Compound; Space group; Case; Method; Remark; Result
CaB6 (calcium boride); Pm-3m; +0.8% (110) biaxial strain; r2SCAN+rVV10; -; "total energy per atom referenced to zero strain 1.220 meV atom⁻¹; mean biaxial stress (tension positive) 2.398 GPa"
Ga6AlP2As5; Cm; [100] axis strained uniaxially by +1%; PBE; -; "total energy per atom referenced to zero strain 0.552 meV atom⁻¹; σ_uniaxial (tensile > 0) 0.845 GPa"
Sr3Ca3Au2ZnHg; Amm2; -1.2% biaxial strain in the (001) plane; PET-OMAD-S (machine-learned potential); -; "total energy per atom referenced to zero strain 1.361 meV atom⁻¹; mean biaxial stress (tension positive) -0.628 GPa"
Ga2SiO5; Pnma; -1% (010) biaxial strain; GFN1-xTB (tight binding); -; "total energy per atom referenced to zero strain 1.419 meV atom⁻¹; mean biaxial stress (tension positive) -1.842 GPa"
spinel nickel(II) chromite; Fd-3m; +4.5% (001) biaxial strain; MACE-MPA-0 (machine-learned potential); -; "total energy per atom referenced to zero strain 37.83 meV atom⁻¹; mean biaxial stress (tension positive) 12.31 GPa"
WMoO6; P2_1/m; -1.5% (001) biaxial strain, out-of-plane dimension fixed; SevenNet-0 (machine-learned potential); -; "total energy per atom referenced to zero strain 7.139 meV atom⁻¹; mean biaxial stress (tension positive) -5.530 GPa"
TaNbCo3Ga; P-6m2; -2.4% strain along the [0001] axis, no transverse cell relaxation; PET-OMat-S (machine-learned potential); -; "total energy per atom referenced to zero strain 8.289 meV atom⁻¹; σ_uniaxial (tensile > 0) -8.643 GPa"
MoP; P63/mmc; -3% uniaxial strain along [1-100]; PBE; -; "total energy per atom referenced to zero strain 11.22 meV atom⁻¹; σ_uniaxial (tensile > 0) -8.361 GPa"
SnSi2Ge3; Imm2; -1.2% (001) biaxial strain; SevenNet-0 (machine-learned potential); -; "total energy per atom referenced to zero strain 1.595 meV atom⁻¹; mean biaxial stress (tension positive) -0.895 GPa"
YScAl2O6; P-3m1; +0.5% biaxial strain in the (10-10) plane; PET-OMat-S (machine-learned potential); -; "total energy per atom referenced to zero strain 0.511 meV atom⁻¹; mean biaxial stress (tension positive) 1.431 GPa"
HfZrTi2O8; Pm; +1% (001) biaxial strain; MACE-MPA-0+D3(BJ) (machine-learned potential); -; "total energy per atom referenced to zero strain 1.975 meV atom⁻¹; mean biaxial stress (tension positive) 2.746 GPa"
WMoSeTe2S; P3m1; +0.5% biaxial strain in the (0001) plane; r2SCAN; doubtful: it includes the strain energy of another functional's geometry; total energy per atom referenced to zero strain -1.024 meV atom⁻¹